DFT results

Crystal; Symmetry; System; Theory; Result
Hf₂S₁₀SnZr₂; P3̄m1; -; LDA; theoretical band gap 0.63 eV
TiW; P2₁/m; (001)-plane biaxial strain: +1.5%; EAM (force field); atomic volume 17.2 Å^3/atom